Calculated properties

isolated In atom on free-standing monolayer octahedral (1T) PtSe2 with one Pt site vacant
functional: rev-vdW-DF2 on r2SCAN+rVV10 geometries
remark: the same calculation in r2SCAN+rVV10 missed its lab check; may not be converged
energy at the top of the pass-through barrier, relative to the atom far from the sheet: -1.26 eV
energy of the penetration transition state referenced to the adatom on the pristine sheet: 0.40 eV

Al adatom on Al-terminated D513 Ni2Al3(10-10), bulk-terminated, minimum-surface-energy termination
functional: RPBE
remark: not checked against measurements
E_form^eff (T = 300 °C, vs. bulk crystal at exact stoichiometry): 0.02 eV

beta-nickel monoaluminide
functional: optB88-vdW
relative change in optimized cell volume vs. vdW-DF2-B86R (rev-vdW-DF2): 0.7 %

Mo(110) slab with a p(2×1) array of O adatoms in threefold-coordinated hollows (½ monolayer), Si atom (in ClH2Si; bonded to 2 H and Cl, and to O of the surface) of reacted SiH2Cl2 (split into ClH2Si (on O) and Cl (on Mo)), coverage = 0.89/nm2
functional: PBEsol ΔSCF on r2SCAN+rVV10 geometries
remark: not checked against measurements; other products may be lower
ΔBE(Si 2p3/2) vs. Si bonded to 2 H and 2 Cl in SiH2Cl2(g) after adding Φ of the adsorbate-free surface: -1.56 eV

AlN (aluminium nitride), H_i–Y_Al complex, ground-state structure at each charge state q
functional: HSE
remark: not checked against measurements
lowest eigenvalue of the elastic dipole tensor in charge state +1, with the Fermi level at the VBM (positive for lattice expansion): 16.7 eV
middle principal elastic dipole moment at charge +1, Fermi level at VBM (sign convention: positive expands the crystal): 17.3 eV
maximum eigenvalue of the elastic dipole tensor Pij for q = +1 and EF = E_VBM (positive = expansive): 21.0 eV

a-Al2O3 with an OH site density of 7.2 sites/nm², reaction C5H9O2* + H* → tBuCOOH at a full inhibitor layer of pivalic acid (bound by tBuCOOH + OH* → C5H9O2* + H2O; 3.6 per nm²), cell footprint 1.11 nm²
functional: transition-state theory on ωB97M-V//r2SCAN+rVV10
remark: r2SCAN+rVV10 missed its lab check on layers' densities and losses; one patch of a glass that a learned potential made; the slab has a lower form
Arrhenius Ea,fwd at 250 °C: 0.93 eV
log10 of the forward rate constant in s⁻¹ at 250 °C: 4.5
log10 of the backward rate constant (s⁻¹) at 250 °C: 8.6
Arrhenius activation energy of the gaseous product's desorption step, 250 °C: 1.11 eV
base-10 logarithm of the product desorption rate constant in s⁻¹ at 250 °C: 7.5

Cu2O(100) with a bridging OH density of 5.6 nm⁻², as a model of the native oxide on Cu, HfCl4 adsorbed on a full inhibitor layer of butylphosphonic acid (bound by BuPO3H2 + OH* → PC4H10O3* + H2O; 5.6 per nm²), cell footprint 1.43 nm²
functional: r2SCAN+rVV10
remark: not checked against measurements
ΔE_ads for the molecularly adsorbed state (negative = stable): -0.32 eV

Pt (platinum) (space group Fm-3m), (775) facet, stepped surface with (111) terraces, unreconstructed
functional: GGA-PBEsol
remark: not checked against measurements
E_surf: 1.9 J m⁻²
measured: Pt (Fm-3m): mean surface energy 2.28 J/m² (at the melting point)

MoN (molybdenum mononitride) (space group Pnma), Cu_Mo defect, chemical-potential range limited by precipitation of the pure elements or by vacancies forming spontaneously, without other compounds as competing phases
functional: optB86b-vdW on r2SCAN geometries
remark: not checked against measurements; the perfect host can distort, which makes this less sure
Cu impurity formation energy in the Mo-rich limit, referenced to bulk Cu: 2.06 eV
Cu impurity formation energy in the N-rich limit, referenced to bulk Cu: 0.99 eV

Ta (space group Im-3m), Ge on Ta's site
functional: GGA-PBEsol
remark: this method missed its lab check
hydrostatic strain-induced shift in formation energy at ΔV/V = -1.5%: -55 meV
hydrostatic strain-induced shift in formation energy at ΔV/V = +1.5%: 50 meV
ΔEf at -2% biaxial strain in the (110) plane: -111 meV
ΔEf at +2% biaxial strain in the (110) plane: 30 meV
change in defect formation energy at -1% strain under uniaxial stress along [100]: -15 meV
change in defect formation energy at +1% strain under uniaxial stress along [100]: 3 meV

amorphous Ga-Zn oxide (Ga:Zn = 1:1), O atom (bonded to 2 Ga and 1 Zn; 1.46 Å from the defect) at interstitial H (charge +1; as a hydroxyl; nearest metals Ga at 2.3 Å, Zn at 2.3 Å, Ga at 2.4 Å, Ga at 2.6 Å and Zn at 2.8 Å)
functional: r²SCAN
remark: such values missed their lab check; a learned potential made the glass
electric quadrupole coupling constant C_Q of the O-17 nucleus: -3.62 MHz
asymmetry ηQ of the quadrupole coupling tensor: 0.60

decomposition of chemisorbed or physisorbed CNH to surface-bound CN and H on Si/Ti-terminated Ti5Si3(0001)
functional: optB88-vdW//rev-vdW-DF2
remark: the same calculation in rev-vdW-DF2 missed its lab check; the program warned about an electronic state
transition-state energy relative to the adsorbed reactant: 1.02 eV